Relaxed structures from a DFT study of a Ga dangling bond (backed by three N) near the interface of SiO2 on the polar faces of Al0.25Ga0.75N

They can include metastable forms and reference structures, such as a clean host or a free molecule. Learned potentials proposed many of the starting structures, and made any amorphous part.

A reaction's end (Al20FGa59H7N75O74Si33), relaxed in r2SCAN:
269
Lattice="11.4786 0 0 -0.4415 11.4701 0 0.8757 -0.6175 24.9292" pbc="T T T"
N 2.286 8.823 0.443
N 8.482 7.159 0.477
N 4.611 11.044 0.583
N 9.389 4.139 0.678
N 6.228 4.875 0.744
N 3.282 5.698 0.715
N 0.148 6.429 0.7
N 5.409 7.913 0.681
N 1.019 3.375 0.842
N 10.74 9.548 0.837
N 7.77 10.305 0.832
N 1.865 0.397 0.858
N 10.359 1.115 0.923
N 7.21 1.884 0.867
N 4.119 2.677 0.951
Ga 10.278 7.696 1.227
Ga 4.083 9.281 1.217
Ga 3.729 0.829 1.312
Ga 11.141 4.681 1.336
Ga 8.017 5.39 1.251
Ga 1.908 7.014 1.266
Ga 7.206 8.496 1.304
Al 1.036 10.05 1.28
Ga 6.779 0.065 1.353
Ga 8.998 2.373 1.403
Ga 2.772 3.955 1.423
Al 5.007 6.156 1.376
Al 9.47 10.837 1.434
Al 0.579 1.637 1.455
Ga 5.895 3.152 1.503
N 8.015 5.434 3.238
N 1.958 6.997 3.249
N 10.257 7.706 3.204
N 4.093 9.21 3.217
N 1.085 9.968 3.193
N 6.758 0.069 3.301
N 3.709 0.837 3.284
N 0.61 1.625 3.317
N 8.956 2.385 3.345
N 11.153 4.67 3.28
N 4.992 6.203 3.273
N 7.142 8.468 3.252
N 9.427 10.778 3.305
N 5.891 3.191 3.415
N 2.792 3.98 3.353
Ga 1.933 0.31 3.88
Ga 10.308 1.106 3.929
Ga 1.019 3.415 3.943
Ga 9.37 4.192 3.917
Al 6.299 4.962 3.926
Al 3.248 5.73 3.901
Ga 0.146 6.465 3.866
Ga 8.497 7.206 3.889
Al 5.407 7.971 3.87
Al 2.367 8.747 3.875
Ga 10.766 9.486 3.86
Ga 7.645 10.255 3.918
Ga 4.555 11.004 3.922
Ga 7.191 1.856 3.968
Ga 4.102 2.637 3.951
N 1.918 0.319 5.823
N 6.298 4.961 5.824
N 3.217 5.738 5.796
N 0.166 6.433 5.837
N 8.502 7.229 5.843
N 5.396 8.008 5.785
N 2.389 8.728 5.793
N 10.758 9.497 5.807
N 10.3 1.094 5.863
N 7.168 1.821 5.902
N 4.089 2.634 5.891
N 0.983 3.419 5.871
N 9.411 4.195 5.861
N 7.604 10.289 5.876
N 4.576 10.993 5.888
Al 11.16 4.668 6.424
Al 1.917 6.971 6.399
Ga 10.283 7.728 6.448
Al 6.744 0.069 6.484
Ga 3.673 0.826 6.49
Ga 0.599 1.599 6.477
Ga 8.959 2.376 6.453
Ga 5.873 3.17 6.493
Ga 2.763 3.955 6.469
Ga 8.055 5.449 6.515
Ga 4.977 6.231 6.524
Ga 7.156 8.486 6.503
Al 4.118 9.237 6.459
Ga 1.043 10.008 6.46
Ga 9.413 10.762 6.45
N 11.153 4.62 8.293
N 1.923 6.953 8.276
N 6.741 0.086 8.377
N 3.637 0.871 8.449
N 0.629 1.544 8.422
N 8.951 2.359 8.372
N 5.836 3.209 8.448
N 2.789 3.926 8.407
N 10.262 7.75 8.398
N 4.158 9.211 8.369
N 1.048 10.064 8.423
N 9.419 10.748 8.39
N 8.005 5.433 8.474
N 5.015 6.232 8.525
N 7.123 8.455 8.477
Ga 0.137 6.42 8.852
Ga 10.286 1.083 8.982
Ga 7.179 1.889 9.021
Al 4.082 2.669 8.954
Ga 1.013 3.368 9.015
Ga 9.389 4.146 8.993
Ga 2.357 8.721 8.961
Ga 7.638 10.264 9.008
Ga 4.536 11.023 9.018
Al 1.925 0.325 9.075
Al 6.281 4.937 9.137
Ga 3.204 5.709 9.107
Ga 8.51 7.218 9.108
Ga 10.765 9.521 9.064
Al 5.403 7.993 9.162
N 0.15 6.383 10.723
N 4.045 2.712 10.797
N 10.272 1.094 10.894
N 9.387 4.077 10.903
N 2.358 8.668 10.865
N 7.671 10.273 10.927
N 1.937 0.327 11.039
N 7.223 1.895 10.97
N 0.971 3.285 10.954
N 4.513 11.019 10.998
N 6.276 4.921 11.094
N 3.115 5.754 11.102
N 8.575 7.22 11.104
N 10.795 9.54 11.098
N 5.356 8.069 11.159
Ga 11.162 4.63 11.438
Ga 6.76 0.098 11.517
Ga 3.745 0.965 11.475
Al 8.98 2.354 11.547
Al 1.739 6.999 11.493
Ga 10.453 7.675 11.516
Al 0.532 1.536 11.556
Ga 5.787 3.065 11.585
Al 3.937 9.329 11.642
Ga 9.406 10.808 11.551
Ga 2.706 3.892 11.67
Ga 8.121 5.367 11.656
Ga 7.225 8.53 11.716
Ga 1.167 9.956 11.714
Ga 4.924 6.209 11.802
O 0.694 7.753 12.812
O 5.094 2.002 13.054
O 2.796 9.801 13.127
O 11.684 1.152 13.211
H 2.712 3.711 13.188
O 11.286 5.16 13.177
O 6.883 -0.127 13.288
O 9.23 2.208 13.259
O 8.6 5.181 13.388
O 7.626 8.928 13.474
O 5.006 6.045 13.636
O 9.497 -0.341 13.716
H 0.577 7.44 13.716
Si 10.253 1.182 13.95
F 11.424 9.936 14.043
Si 7.516 10.432 14.039
Si 10.013 5.222 14.142
O 3.264 7.696 14.618
Si 5.228 2.288 14.654
Si 3.083 9.292 14.684
O 6.396 3.438 14.789
Si 4.15 6.369 14.957
O 10.047 6.629 15.026
H 11.24 9.898 14.983
O 4.497 9.985 14.963
O 3.759 2.729 15.18
O 3 5.245 15.241
O 10.193 4.084 15.262
O 10.575 1.518 15.504
O 5.632 1.023 15.568
O 6.989 10.522 15.58
O 1.174 3.244 15.695
Si 2.708 3.763 15.831
O 7.77 5.639 15.877
O 2.004 9.574 15.875
Si 5.432 10.931 15.874
Si 11.084 2.99 16.02
Si 7.142 4.116 16.061
Si 8.971 6.724 16.23
O 5.054 6.619 16.322
O 8.72 8.334 16.499
O 11.022 9.682 16.583
O 8.168 3.059 16.733
O 5.959 4.319 17.156
Si 1.073 9.408 17.2
Si 9.555 9.45 17.338
O 2.99 3.828 17.401
O 4.944 10.59 17.37
O 10.656 3.102 17.59
O 8.711 10.806 17.618
Si 5.616 5.822 17.652
O 9.511 6.227 17.679
O 1.122 7.94 17.915
Si 9.095 3.017 18.073
O 1.467 10.553 18.283
O 6.959 6.356 18.448
O 4.423 5.696 18.725
Si 3.183 4.647 18.757
O 10.029 8.996 18.82
Si 5.436 -0.443 18.924
O 8.902 1.641 18.878
Si 8.468 5.844 18.872
Si 8.537 0.08 18.954
O 8.61 4.233 19.043
O 1.875 5.565 19.016
O 4.555 0.909 19.134
O 6.97 -0.069 19.171
Si 1.42 7.088 19.301
Si 1.751 -0.321 19.804
O 3.49 3.47 19.808
O 4.513 9.736 19.803
O 2.155 1.234 19.947
O 2.621 7.875 20.031
Si 3.649 1.889 20.079
O 8.935 6.574 20.228
Si 10.037 9.886 20.196
O 11.603 6.907 20.272
O 8.734 10.818 20.251
O 11.267 10.918 20.257
Si 3.326 9.145 20.744
O 2.241 10.344 20.844
Si 10.209 7.148 21.05
O 10.085 8.742 21.313
O 4.37 1.91 21.516
O 5.792 -0.268 22.081
O 3.669 8.669 22.263
O 10.092 6.452 22.536
Si 5.257 1.146 22.604
O 5.347 4.162 23.232
O 1.567 7.294 23.221
O 6.158 8.62 23.154
O 11.47 4.274 23.276
O 2.75 4.681 23.333
O 6.455 1.915 23.386
O 10.2 1.906 23.367
O 8.775 4.093 23.372
O 7.395 6.241 23.386
O 1.544 0.864 23.483
O 4.676 6.589 23.53
O 8.744 8.317 23.547
Ga 6.013 10.356 23.528
O 8.199 -0.577 23.554
Si 2.7 8.369 23.554
O 10.333 10.339 23.606
O 4.126 0.633 23.727
Ga 7.017 3.701 23.732
Ga 1.192 5.558 23.678
Si 8.952 6.73 23.664
O 1.99 9.846 23.663
Si 10.203 3.449 23.79
Si 4.2 5.055 23.844
Si 6.144 7.219 23.834
Ga 11.277 0.581 23.874
Si 2.71 -0.072 24.027
Si 8.861 9.844 23.99
H 1.924 2.745 24.746
H 11.561 9.026 24.745
H 8.041 1.24 24.771
H 5.091 2.103 24.868

A reaction's end (Al20FGa59H7N75O74Si33), relaxed in r2SCAN:
269
Lattice="11.4786 0 0 -0.4415 11.4701 0 0.8757 -0.6175 24.9292" pbc="T T T"
N 2.261 8.844 0.428
N 8.461 7.185 0.483
N 4.585 11.06 0.568
N 9.364 4.161 0.666
N 6.207 4.899 0.731
N 3.259 5.722 0.702
N 0.122 6.45 0.681
N 5.39 7.932 0.666
N 7.184 1.906 0.849
N 0.996 3.399 0.83
N 10.718 9.566 0.823
N 7.745 10.322 0.813
N 1.832 0.412 0.851
N 10.335 1.139 0.91
N 4.092 2.706 0.948
Ga 7.994 5.412 1.238
Ga 1.882 7.035 1.245
Ga 10.257 7.717 1.216
Ga 4.057 9.298 1.196
Ga 6.754 0.086 1.326
Ga 3.701 0.853 1.283
Ga 11.115 4.704 1.317
Ga 7.181 8.517 1.29
Al 1.012 10.067 1.268
Al 0.553 1.661 1.44
Ga 8.971 2.396 1.383
Ga 2.744 3.984 1.415
Al 4.982 6.178 1.36
Al 9.446 10.859 1.408
Ga 5.872 3.174 1.484
N 7.988 5.457 3.224
N 1.929 7.022 3.234
N 10.232 7.729 3.194
N 7.112 8.492 3.237
N 4.061 9.233 3.199
N 1.056 9.991 3.183
N 6.726 0.097 3.277
N 3.68 0.863 3.262
N 0.583 1.656 3.302
N 8.927 2.415 3.325
N 2.763 4.009 3.348
N 11.126 4.7 3.264
N 4.961 6.227 3.26
N 9.399 10.804 3.282
N 5.863 3.215 3.395
Al 5.375 7.997 3.848
Ga 10.736 9.512 3.84
Ga 1.904 0.338 3.857
Ga 10.278 1.136 3.899
Ga 7.163 1.883 3.945
Ga 4.075 2.661 3.926
Ga 0.986 3.447 3.929
Ga 9.347 4.219 3.9
Al 6.272 4.985 3.903
Al 3.217 5.76 3.894
Ga 0.123 6.491 3.854
Ga 8.468 7.23 3.867
Al 2.337 8.768 3.861
Ga 7.613 10.284 3.885
Ga 4.524 11.028 3.896
N 1.885 0.351 5.804
N 10.265 1.132 5.832
N 9.392 4.228 5.846
N 6.269 4.983 5.798
N 3.181 5.773 5.799
N 0.142 6.464 5.831
N 8.466 7.253 5.819
N 5.355 8.037 5.761
N 2.352 8.75 5.786
N 10.72 9.525 5.788
N 7.563 10.322 5.838
N 7.138 1.852 5.88
N 4.061 2.66 5.868
N 0.947 3.459 5.861
N 4.539 11.017 5.866
Ga 0.561 1.636 6.444
Ga 8.927 2.413 6.432
Ga 2.734 3.975 6.441
Al 11.131 4.71 6.428
Al 1.881 7.004 6.413
Ga 10.247 7.749 6.42
Al 4.08 9.264 6.441
Ga 1.008 10.038 6.428
Ga 9.369 10.802 6.401
Al 6.707 0.1 6.452
Ga 3.644 0.854 6.463
Ga 5.843 3.198 6.474
Ga 8.025 5.468 6.489
Ga 4.959 6.257 6.492
Ga 7.119 8.52 6.459
N 6.695 0.122 8.343
N 11.127 4.686 8.313
N 1.884 6.994 8.323
N 9.36 10.8 8.329
N 3.605 0.899 8.425
N 0.586 1.598 8.388
N 8.917 2.407 8.352
N 5.805 3.237 8.431
N 2.765 3.941 8.38
N 7.973 5.442 8.441
N 10.209 7.768 8.365
N 7.07 8.495 8.421
N 4.106 9.237 8.361
N 1.002 10.101 8.392
N 5.007 6.252 8.491
Ga 10.245 1.123 8.944
Al 4.061 2.69 8.938
Ga 0.076 6.479 8.9
Al 1.877 0.375 9.011
Ga 7.149 1.916 9.002
Ga 0.983 3.416 9.001
Ga 9.362 4.181 9.006
Ga 3.218 5.708 9.038
Ga 8.432 7.239 9.042
Ga 2.313 8.791 8.968
Ga 10.688 9.559 8.978
Ga 7.589 10.299 8.962
Ga 4.506 11.048 9.001
Al 6.266 4.955 9.13
Al 5.367 8.018 9.131
N 4.032 2.722 10.789
N 11.58 6.515 10.83
N 10.24 1.142 10.851
N 7.201 1.919 10.944
N 0.953 3.357 10.937
N 9.385 4.12 10.925
N 2.275 8.749 10.942
N 10.678 9.58 10.931
N 7.608 10.31 10.873
N 1.878 0.39 10.959
N 3.145 5.75 11.033
N 8.444 7.231 10.992
N 4.473 11.029 10.981
N 6.272 4.933 11.099
N 5.309 8.079 11.104
Al 1.816 6.989 11.231
Ga 3.693 0.965 11.384
Ga 6.718 0.132 11.513
Al 0.488 1.608 11.507
Al 8.952 2.381 11.536
Ga 11.152 4.693 11.507
Ga 10.226 7.758 11.467
Ga 9.341 10.856 11.484
Ga 5.776 3.083 11.595
Ga 0.973 10.071 11.557
Ga 2.698 3.904 11.662
Ga 8.117 5.409 11.687
Ga 7.161 8.56 11.652
Al 3.946 9.332 11.703
Ga 4.938 6.233 11.793
O 5.179 2.052 13.072
O 11.672 1.247 13.166
O 9.164 2.159 13.244
H 2.759 3.759 13.178
O 11.436 5.2 13.224
F 10.512 7.982 13.238
O 6.888 -0.161 13.27
O 3.212 9.579 13.292
O 8.759 5.361 13.38
O 7.6 8.907 13.401
O 0.436 9.963 13.409
H 11.305 9.171 13.545
O 5.004 6.125 13.621
O 9.109 11.09 13.595
Si 10.247 1.176 13.913
Si 7.559 10.405 13.977
Si 10.152 5.266 14.192
H 0.972 10.104 14.21
Si 5.308 2.241 14.685
O 6.444 3.413 14.892
Si 3.282 9.169 14.862
Si 4.248 6.266 15.039
O 3.31 7.581 15.004
O 10.244 3.956 15.141
O 3.811 2.576 15.22
O 3.147 5.087 15.237
O 10.211 6.494 15.272
O 4.639 9.83 15.357
O 5.743 0.952 15.544
O 10.591 1.44 15.475
O 7.165 10.526 15.544
O 1.235 3.149 15.675
Si 2.774 3.639 15.849
O 1.949 9.599 15.766
Si 11.132 2.917 15.975
O 7.891 5.505 16.002
Si 5.637 10.914 15.991
Si 7.237 3.999 16.183
O 5.24 6.417 16.349
Si 9.063 6.62 16.378
O 8.732 8.22 16.599
O 10.976 9.688 16.686
O 8.262 2.913 16.805
Si 1.049 9.42 17.151
O 6.09 4.167 17.323
O 3.035 3.74 17.424
Si 9.536 9.375 17.426
O 5.364 10.723 17.55
O 10.747 3.066 17.553
Si 5.729 5.689 17.741
O 9.601 6.161 17.834
O 8.616 10.677 17.781
O 1.152 7.965 17.907
Si 9.222 2.923 18.126
O 1.557 10.563 18.203
O 7.04 6.237 18.577
Si 3.21 4.618 18.748
O 4.476 5.634 18.745
O 1.923 5.576 18.937
O 10.003 8.885 18.905
O 9.124 1.553 18.956
Si 8.556 5.74 18.998
Si 5.591 -0.372 19.094
Si 8.61 0.039 19.133
O 8.723 4.125 19.114
O 4.612 0.924 19.206
Si 1.475 7.091 19.269
O 7.064 0.081 19.537
Si 1.81 -0.339 19.726
O 3.472 3.476 19.847
O 4.607 9.745 19.844
O 2.172 1.225 19.902
O 2.693 7.87 19.995
Si 3.648 1.895 20.101
Si 10.118 9.81 20.243
O 11.333 10.858 20.172
O 11.694 6.854 20.292
O 9.021 6.472 20.358
O 8.83 10.75 20.404
Si 3.378 9.145 20.724
O 2.295 10.344 20.787
Si 10.319 7.1 21.104
O 10.245 8.693 21.38
O 4.314 1.93 21.566
O 5.74 -0.25 22.099
O 3.665 8.677 22.261
Si 5.227 1.168 22.628
O 10.179 6.452 22.623
O 6.163 8.632 23.134
O 5.328 4.173 23.225
O 1.548 7.313 23.209
O 11.484 4.238 23.274
O 2.732 4.712 23.32
O 6.438 1.931 23.395
O 10.155 1.911 23.366
O 8.763 4.11 23.355
O 7.405 6.258 23.38
O 8.174 -0.561 23.544
O 1.523 0.888 23.475
O 4.679 6.601 23.514
O 8.745 8.333 23.519
Si 2.677 8.391 23.534
Ga 5.991 10.362 23.517
O 1.971 9.87 23.638
O 10.314 10.361 23.604
Ga 7.004 3.722 23.717
Ga 1.161 5.574 23.655
Si 8.963 6.749 23.667
O 4.105 0.656 23.762
Si 10.185 3.457 23.777
Si 4.183 5.075 23.827
Si 6.145 7.231 23.816
Ga 11.255 0.603 23.859
Si 2.683 -0.053 24.021
Si 8.839 9.86 23.969
H 1.902 2.772 24.734
H 11.541 9.04 24.73
H 8.016 1.264 24.752
H 5.06 2.144 24.865

A reaction's end (Al20FGa59H7N75O74Si33), relaxed in r2SCAN:
269
Lattice="11.4786 0 0 -0.4415 11.4701 0 0.8757 -0.6175 24.9292" pbc="T T T"
N 2.259 8.833 0.422
N 8.452 7.172 0.485
N 4.578 11.049 0.558
N 9.359 4.15 0.654
N 6.202 4.886 0.722
N 3.256 5.709 0.688
N 0.117 6.439 0.667
N 5.384 7.92 0.655
N 1.83 0.405 0.842
N 7.177 1.895 0.843
N 0.991 3.387 0.816
N 10.709 9.554 0.816
N 7.736 10.314 0.816
N 10.329 1.13 0.905
N 4.086 2.69 0.933
Ga 7.989 5.396 1.234
Ga 1.878 7.02 1.233
Ga 10.251 7.703 1.208
Ga 4.054 9.286 1.19
Ga 6.744 0.077 1.323
Ga 3.697 0.839 1.279
Ga 11.11 4.691 1.305
Ga 7.172 8.506 1.286
Al 1.005 10.057 1.254
Al 0.549 1.651 1.431
Ga 8.964 2.387 1.376
Ga 2.74 3.969 1.401
Al 4.978 6.165 1.351
Al 9.439 10.848 1.403
Ga 5.863 3.162 1.477
N 7.982 5.437 3.217
N 1.925 7 3.218
N 10.224 7.709 3.183
N 7.104 8.474 3.229
N 4.058 9.215 3.19
N 1.05 9.974 3.17
N 6.715 0.082 3.272
N 3.674 0.845 3.256
N 0.578 1.639 3.292
N 8.917 2.402 3.318
N 2.757 3.987 3.333
N 11.119 4.679 3.251
N 4.957 6.208 3.251
N 9.39 10.788 3.276
N 5.854 3.198 3.389
Ga 1.897 0.32 3.846
Ga 0.117 6.469 3.839
Al 5.37 7.977 3.843
Al 2.332 8.747 3.843
Ga 10.727 9.492 3.825
Ga 10.271 1.123 3.886
Ga 7.153 1.867 3.94
Ga 4.067 2.642 3.923
Ga 0.981 3.43 3.921
Ga 9.341 4.204 3.898
Al 6.266 4.965 3.9
Al 3.212 5.736 3.881
Ga 8.46 7.21 3.857
Ga 7.601 10.265 3.875
Ga 4.515 11.009 3.892
N 1.876 0.328 5.793
N 10.255 1.117 5.816
N 9.385 4.212 5.846
N 6.266 4.957 5.797
N 3.178 5.739 5.781
N 0.136 6.434 5.809
N 8.457 7.229 5.806
N 5.353 8.012 5.756
N 2.35 8.721 5.761
N 10.707 9.499 5.772
N 7.544 10.297 5.826
N 7.127 1.83 5.876
N 4.053 2.633 5.867
N 0.94 3.435 5.853
N 4.527 10.993 5.864
Al 6.695 0.078 6.446
Ga 0.552 1.613 6.432
Ga 8.916 2.397 6.422
Ga 2.725 3.948 6.443
Al 11.128 4.687 6.431
Al 1.876 6.971 6.388
Ga 10.242 7.711 6.399
Al 4.073 9.234 6.43
Ga 1.004 10.004 6.396
Ga 9.35 10.785 6.367
Ga 3.631 0.828 6.462
Ga 5.833 3.175 6.476
Ga 8.018 5.453 6.495
Ga 4.949 6.229 6.485
Ga 7.118 8.491 6.459
N 6.677 0.099 8.342
N 8.902 2.391 8.341
N 11.127 4.656 8.316
N 1.883 6.952 8.277
N 10.21 7.722 8.337
N 0.994 10.047 8.349
N 9.325 10.79 8.288
N 3.586 0.86 8.44
N 0.573 1.561 8.377
N 5.793 3.212 8.437
N 2.754 3.902 8.38
N 7.082 8.46 8.429
N 4.103 9.2 8.351
N 7.968 5.434 8.455
N 4.999 6.223 8.472
Ga 10.227 1.102 8.917
Al 4.049 2.661 8.946
Ga 0.099 6.457 8.912
Ga 10.657 9.53 8.877
Al 1.842 0.308 8.981
Ga 7.142 1.896 9.002
Ga 0.974 3.376 9.009
Ga 9.355 4.164 8.999
Ga 3.2 5.684 9.041
Ga 2.298 8.723 8.952
Ga 7.571 10.273 8.952
Ga 4.494 11.004 8.985
Al 6.254 4.938 9.13
Ga 8.464 7.221 9.079
Al 5.37 7.977 9.11
N 10.214 1.126 10.827
N 4.022 2.654 10.809
N 0.127 6.484 10.822
N 10.592 9.583 10.784
N 1.822 0.272 10.936
N 7.199 1.898 10.943
N 9.365 4.103 10.916
N 2.276 8.688 10.896
N 7.568 10.291 10.871
N 0.937 3.29 10.959
N 3.156 5.688 10.987
N 4.448 10.983 11.005
N 6.263 4.923 11.098
N 8.513 7.233 11.065
N 5.319 8.042 11.086
Ga 3.609 0.886 11.278
Ga 9.308 10.842 11.415
Ga 6.698 0.123 11.517
Al 0.467 1.52 11.5
Al 8.954 2.368 11.536
Ga 11.138 4.671 11.472
Al 1.823 6.911 11.46
Ga 10.339 7.791 11.525
Ga 0.863 9.896 11.491
Ga 5.779 3.069 11.598
Al 3.939 9.261 11.593
Ga 2.695 3.875 11.659
Ga 8.109 5.394 11.692
Ga 7.17 8.537 11.666
Ga 4.907 6.198 11.796
O 11.397 8.706 12.91
O 11.683 0.961 13.122
O 5.305 2.17 13.143
O 9.289 2.168 13.231
H 2.747 3.771 13.183
O 11.314 5.225 13.187
F 2.015 7.039 13.159
H 2.541 8.37 13.239
O 6.875 -0.135 13.275
O 3.05 9.246 13.337
O 8.649 5.278 13.418
O 7.572 8.91 13.421
O 4.983 6.283 13.638
H 0.173 8.289 13.743
O 9.056 11.077 13.702
Si 10.285 1.108 13.922
Si 7.509 10.407 14.009
Si 10.066 5.272 14.184
Si 5.391 2.427 14.728
O 6.486 3.624 14.933
Si 3.262 9.298 15.04
Si 4.36 6.365 15.121
O 10.13 6.636 15.122
O 4.341 10.454 15.057
O 3.881 2.751 15.226
O 10.273 4.068 15.239
O 3.156 5.277 15.288
O 10.696 1.508 15.436
O 3.71 7.83 15.394
O 1.285 3.273 15.639
O 6.988 10.483 15.55
O 5.924 1.22 15.67
Si 2.815 3.791 15.845
Si 5.974 -0.359 15.942
O 1.909 9.584 15.873
Si 11.198 2.98 15.968
O 7.966 5.547 16.066
Si 7.316 4.049 16.249
O 5.398 6.311 16.391
Si 9.093 6.707 16.359
O 8.704 8.287 16.59
O 10.945 9.722 16.708
O 8.358 2.932 16.781
Si 0.991 9.454 17.227
O 3.064 3.835 17.424
Si 9.504 9.432 17.428
O 5.118 10.703 17.441
O 6.23 4.136 17.463
O 10.839 3.041 17.559
O 8.598 10.75 17.727
Si 5.818 5.658 17.826
O 9.689 6.27 17.806
O 1.099 7.999 17.971
Si 9.304 2.941 18.111
O 1.48 10.604 18.275
O 7.122 6.266 18.622
Si 3.234 4.668 18.776
O 4.537 5.641 18.8
O 9.946 8.948 18.916
Si 5.494 -0.335 18.998
O 9.129 1.592 18.968
O 1.952 5.63 18.97
Si 8.658 5.789 18.974
Si 8.566 0.09 19.079
O 8.852 4.18 19.067
O 4.532 0.965 19.154
O 6.991 0.133 19.336
Si 1.485 7.134 19.314
Si 1.741 -0.301 19.799
O 4.561 9.815 19.828
O 3.435 3.501 19.859
O 2.124 1.256 19.973
O 2.718 7.913 20.003
Si 3.61 1.921 20.107
O 11.257 10.911 20.244
Si 10.038 9.859 20.262
O 9.087 6.485 20.358
O 11.731 6.912 20.363
O 8.725 10.778 20.369
Si 3.364 9.198 20.74
O 2.244 10.364 20.832
Si 10.337 7.142 21.14
O 10.186 8.733 21.389
O 4.332 1.933 21.544
O 5.767 -0.247 22.076
O 3.672 8.72 22.27
Si 5.232 1.161 22.611
O 10.194 6.479 22.649
O 6.161 8.624 23.123
O 5.333 4.18 23.204
O 1.571 7.297 23.189
O 8.762 4.109 23.343
O 11.479 4.232 23.259
O 2.731 4.696 23.307
O 6.43 1.929 23.392
O 10.151 1.903 23.353
O 7.401 6.25 23.371
O 8.168 -0.567 23.544
O 1.516 0.875 23.464
O 4.668 6.6 23.502
O 8.727 8.326 23.533
Si 2.682 8.386 23.534
Ga 5.985 10.354 23.507
Ga 1.162 5.564 23.642
O 10.304 10.353 23.608
O 4.101 0.629 23.729
Ga 7.002 3.72 23.708
Si 8.955 6.744 23.676
O 1.947 9.852 23.652
Si 10.182 3.45 23.765
Si 4.181 5.068 23.813
Si 6.139 7.224 23.805
Ga 11.249 0.595 23.854
Si 2.676 -0.066 24.01
Si 8.83 9.853 23.976
H 8.008 1.252 24.747
H 1.897 2.76 24.72
H 11.531 9.03 24.724
H 5.061 2.124 24.851
